First-principles data

With r2SCAN, we obtain for NaTaAs2 [I-42d] an enthalpy of formation of -0.24 eV per atom.
With rev-vdW-DF2, we obtain for HfSnS2Se2 [P-3m1] a mean atomic volume of 23.9 Å3/atom.
Calculations on Cd5 S1 Se4 [R3m] with r2SCAN yield a mean atomic volume of 28.1 Å3/atom.
With optB88-vdW, we obtain for Cu1 Mg4 Rh1 [I422] (+4.5% [110]/[001] shear strain) a density of electronic states g(E) within roughly 0.2 eV on either side of the Fermi level of 0.253 states/eV per atom.